Simulation summary

HSE06 hybrid DFT predicts that Sn2Cu3NaO6 (space group C2/m) has a net magnetic moment μ of 0.00 μ_B/atom.

HSE06 hybrid DFT gives SrCaS2O8 (space group Pmmn) a formation enthalpy of -2.30 eV atom⁻¹.